Sb_Ge (next to 3 In) in Ba3In2Ge4 [C2/m] (1/12 substitution) was studied in vdW-DF2, where its mean density of states in a window of roughly ±0.4 eV centred on EF equals 0.299 states/eV per atom. AlGaGe2Se2 [P2/m] was studied in rVV10, where its G_VRH equals 20.24 GPa, its Hill Young's modulus EH equals 51.12 GPa, its maximum phonon frequency at Γ (simulation cell) equals 363.9 cm⁻¹, its E_mix (ref. GaGeSe and AlGeSe, both R-3m) equals -3.727 meV per atom and its isotropic Poisson ratio (VRH) equals 0.263. Within SCAN, neutral W_Pt (next to 9 Pt and 3 W) in WPt5 [R32] (calculated in a cell of 24 atoms) is found to have a mean density of states in a window of roughly ±0.4 eV centred on EF of 0.863 states/eV per atom. A neutral Ta vacancy in HfTaFe4 [F-43m] (24-atom cell, from the pure elements) was studied in mBEEF (remark: doubtful: it includes the strain energy of another functional's geometry), where its ΔEf equals 2.68 eV. FeCuO [P4/nmm] was studied in rVV10 (remark: not the ground state), where its average volume per atom equals 11.0 Å³ per atom. Within GGA-PBEsol, the (010) surface of ScNiP [Pnma] (3.7 Å film) is found to have a work function Φ of 3.57 eV. Within PET-OMat-S (machine-learned potential), neutral Vac_Rb in CsRbSn2O3 [R-3m] (vs. pure elements, 28 atoms/cell) is found to have a ΔEf of 1.96 eV. The (100) face of TlHF2 [I4/mcm] (film 14.6 angstroms in thickness) was studied in HSE06, where its calculated direct gap Eg,dir equals 4.933 eV. Cd_Ga (2-fold site) in ScNiGa4 [P21/m] (1/16 substitution) was studied in r²SCAN, where its unit-cell parameter a equals 3.984 Å, its lattice constant b equals 6.509 Å, its unit cell dimension c equals 7.655 Å, its mean separation between the doped site and its nearest neighbour (NN) equals 2.526 Å and its relative change in volume per atom equals 1.362 %. A sheet of YI3 was studied in HLE16, where its electron affinity χ equals 4.71 eV. Ca6Sn2NF [Fm-3m] was studied in HSEsol, where its calculated width of the largest electronic gap close to EF equals 0.590 eV and its calculated E_LUMO − E_HOMO equals 0.590 eV. Within GGA-PBEsol, Ag substituting for Ni (site 3 of 5) in HfNi12Al3 [P4/mmm] (4.17% Ag) is found to have a mean density of states in a window of roughly ±0.4 eV centred on EF of 0.883 states/eV per atom, a near-EF spin polarization of -13.97 %, a net spin magnetisation per cell of 2.468 Bohr magnetons and a highest spin magnetic moment among all atomic sites of 0.238 Bohr magnetons. Within GAM, Ga_In in ScInMn2O6 [R3] (1/4 substitution) is found to have a net spin magnetisation per cell of 32 Bohr magnetons and a highest spin magnetic moment among all atomic sites of 4.251 Bohr magnetons. Rh_Pt (site 2 of 2) in HfSnPt2Se8 [P2/m] (1/4 substitution) was studied in r2SCAN+rVV10, where its unit-cell parameter a equals 6.372 Å, its lattice constant b equals 3.779 Å, its unit cell dimension c equals 11.55 Å, its mean dopant–neighbour distance over the 6 closest atoms equals 2.537 Å and its relative change in volume per atom equals -2.299 %. Neutral Vac_Ge in ThPt4Ge12 [Im-3] (calculated in a cell of 34 atoms) was studied in GGA-PBEsol, where its mean density of states in a window of roughly ±0.4 eV centred on EF equals 0.406 states/eV per atom. The (11-20) surface of ZrNiGe [P63mc] (4.1 Å film) was studied in r²SCAN, where its calculated energy band gap equals 0.00 eV. Within r2SCAN+D3(BJ), the (100) face of SrMgAgSn2 [I-4m2] (film 11.5 angstroms in thickness) is found to have a work function Φ of 3.74 eV. Within r2SCAN+SOC, the (100) face of WRh2Cu [I4/mmm] (film 7.7 angstroms in thickness) is found to have a calculated energy band gap of 0.00 eV. KHI2 [I4/mcm] was studied in LAK (remark: doubtful: it includes the strain energy of another functional's geometry), where its E_f equals -0.98 eV atom⁻¹. Within GGA-PBEsol, the (100) face of Pt7ZnSi2 [I4/mmm] (film 3.9 angstroms in thickness) is found to have a surface energy of 1.97 J m-2. Within WC, Li_Mg in MgRhZn [I4mm] (1/9 substitution) is found to have a mean density of states in a window of roughly ±0.4 eV centred on EF of 0.293 states/eV per atom. HfTiNi2Si2 [Pmn21] was studied in SevenNet-0 (machine-learned potential), where its E_f equals -0.89 eV atom⁻¹. Within GGA-PBEsol, a neutral F vacancy (3-fold site) in RbIO2F2 [Pca21] (24-atom cell) is found to have a net spin magnetisation per cell of 1 Bohr magnetons and a highest spin magnetic moment among all atomic sites of 0.151 Bohr magnetons. Within r²SCAN, Au_Ru in CaRu2Zn2B [P4/mmm] (1/8 substitution) is found to have a unit-cell parameter a of 4.191 Å, a unit cell dimension c of 5.443 Å, a mean dopant–neighbour distance over the 2 closest atoms of 2.177 Å and a relative change in volume per atom of 1.071 %.